Calculations on a Fe–F defect pair (Fe_Ga–F_O) in beta-Ga2O3 (charge 0, spin 2, on the O site with 3 Ga at a mean 1.91 Å and the Ga site with 6 O at a mean 2.00 Å, about C1 symmetry, nucleus: O with 3 Ga at 1.84 to 2.03 Å and 1 Fe at 2.13 Å, 2.13 Å from the atom with the most spin) with r2SCAN on HSE06 geometries (remark: in a test radical the isotropic part was over 25% off the all-electron value) yield an isotropic part of the ¹⁷O hyperfine tensor of -12.3 MHz and an axial component of the ¹⁷O hyperfine tensor, (A∥ − A_iso)/2 of -2.35 MHz.